DFT results

| compound | symmetry | system | theory | remark | result |
|---|---|---|---|---|---|
| Fe<sub>6</sub>ZnGe | P4/mmm, No. 123 | - | PET-OMat-S (machine-learned potential) | - | C<sub>44</sub> 105.7 GPa; ν<sub>VRH</sub> 0.322 |
| ordered Pb<sub>2</sub>Ge<sub>1.5</sub>Si<sub>1.5</sub> | Imm2, No. 44 | constrained to the Sn<sub>4</sub>Ge<sub>3</sub>Si<sub>3</sub> lattice | DFT (r2SCAN) | - | avg. NN distance r<sub>NN</sub> 2.535 Å; Pb-site bond length averaged over the 4 nearest neighbours 2.684 Å |
| ordered AlP<sub>0.5</sub>Sb<sub>0.5</sub> | C2/m, No. 12 | - | DFT (PBEsol) | - | atomic volume 19.3 Å^3/atom |
| IrB<sub>2</sub> | Pmmn, No. 59 | - | MACE-MPA-0 (machine-learned potential) | doubtful: it relaxed to a cell whose proportions differ from the given one's by over 8% | B<sub>0</sub> 285 GPa |
| NbIr<sub>2</sub>Cu | I4/mmm, No. 139 | - | DFT (PBEsol) | - | C<sub>13</sub> 244.5 GPa; C<sub>33</sub> 380.2 GPa; C<sub>44</sub> 145.6 GPa; free-carrier plasma energy averaged over all directions 5.717 eV; Drude plasma frequency for light polarized in the basal plane 5.102 eV; Drude plasma energy ħω_p along the c axis 6.783 eV |
| Sc<sub>2</sub>HfIn<sub>3</sub> | P4/mmm, No. 123 | - | AM05+SOC | - | average DOS within approximately ±0.4 eV of the Fermi level 0.860 states/eV per atom |
| TaWTi | Amm2, No. 38 | - | EAM (force field) | without LO-TO splitting | ω<sub>max</sub>(Γ) 288 1/cm |
| Zr3MnO | Pm-3m | -3% uniaxial strain along [110] | r2SCAN+SOC | - | magnetic moment 0.55 Bohr magnetons per atom |
| ordered HfSe<sub>1.75</sub>S<sub>0.25</sub> | Cm, No. 8 | - | BEEF-vdW | - | directionally averaged hole effective mass (harmonic mean) 0.284 mₑ |
| AsSeCl | P3m1 | +3% biaxial strain in the (0001) plane | DFT (LDA) | - | calculated lowest direct band-gap energy E<sub>dir</sub> 0.869 eV |
| ilmenite-type ZnGeO<sub>3</sub> | R-3, No. 148 | - | MACE-MPA-0 (machine-learned potential) | - | atomic volume 10.3 Å^3/atom |
| TiAuIn<sub>2</sub> | P4/mmm, No. 123 | - | PET-OMat-S (machine-learned potential) | - | softest optical mode frequency at q = 0 (negative if unstable) 49.43 1/cm |
| InAl<sub>7</sub>N<sub>5</sub>As<sub>2</sub>P | Pm, No. 6 | - | DFT (PBEsol) | - | atomic volume 14.7 Å^3/atom |
| GaNbO<sub>4</sub> | F-43m, No. 216 | - | SevenNet-0 (machine-learned potential) | - | isotropic shear modulus μ (Hill approximation) 15.21 GPa; Young's modulus (Voigt–Reuss–Hill average) 42.96 GPa; C<sub>11</sub> 93.84 GPa; C<sub>12</sub> 75.13 GPa; C<sub>44</sub> 21.07 GPa; ν<sub>VRH</sub> 0.412 |
| SrGa<sub>2</sub>O<sub>4</sub> | Fd-3m, No. 227 | - | DFT (PBEsol) | - | B<sub>0</sub> 146 GPa |
| CsK<sub>2</sub>YNb<sub>2</sub>O<sub>8</sub> | P-3m1, No. 164 | - | mTASK | - | electron effective mass 1.26 mₑ |
| Lu3O4Br | P4/mmm | - | r2SCAN+D3(BJ)-ATM | - | ΔE<sub>f</sub> -3.49 eV/atom |
| In<sub>2</sub>AlBAs<sub>4</sub> | Amm2, No. 38 | under 4 GPa pressure | B1WC | - | atomic volume 21.4 Å^3/atom |
| ZrZnGa<sub>2</sub> | P4/mmm, No. 123 | under 1.5 GPa pressure | hybrid DFT (HSE06) | - | atomic volume 16.5 Å^3/atom |
| BeHgZn2S4 | R3m | - | DFT (PBEsol) | - | ΔE<sub>f</sub> -0.67 eV/atom |
| AgAuIn2S4 | I-4 | - | GAM | - | atomic volume 26.1 Å^3/atom |
| CdZn<sub>2</sub>SSe<sub>2</sub> | Cm, No. 8 | +3% [100] uniaxial strain, lateral dimensions fixed | DFT (PBEsol) | doubtful | mean clamped-ion dielectric constant 7.302; long-wavelength refractive index n<sub>∞</sub> averaged over polarisation directions 2.702 |
| BaPbCl<sub>4</sub> | P4/mmm, No. 123 | - | SevenNet-0 (machine-learned potential) | - | B<sub>0</sub> 31 GPa |
| CuAl<sub>2</sub>AsS<sub>2</sub> | I-4m2, No. 119 | - | DFT (PBEsol) | - | atomic volume 19.6 Å^3/atom |
| InPS<sub>3</sub>Se | P1, No. 1 | -3% [001] uniaxial strain | hybrid DFT (HSE06) | - | calculated lowest direct band-gap energy E<sub>dir</sub> 3.312 eV |
| Pb5SnS4Se2 | P-3m1 | +2.4% biaxial strain in the (11-20) plane | DFT (r2SCAN) | - | calculated lowest direct band-gap energy E<sub>dir</sub> 0.533 eV |
| C2GeSi7 | Imm2 | - | DFT (r2SCAN) | without LO-TO splitting | ω<sub>max</sub>(Γ) 638 1/cm |
| AlNiCu<sub>2</sub> | Pmm2, No. 25 | - | DFT (PBEsol) | without LO-TO splitting | ω<sub>max</sub>(Γ) 322 1/cm |
| YMn2Hg | R3m | - | BEEF-vdW | - | calculated energy band gap 0.00 eV |
| VPd2Ni | P4/mmm | on the lattice of VPd2Au | DFT (r2SCAN) | - | calculated energy band gap 0.00 eV |
| Nb<sub>4</sub>GaSi | I422, No. 97 | - | DFT (LDA) | doubtful: it includes the strain energy of another functional's geometry | ΔE<sub>f</sub> -0.43 eV/atom |
| Ti2Ge | I4/mcm | - | DFT (LDA) | - | ΔE<sub>f</sub> -0.64 eV/atom |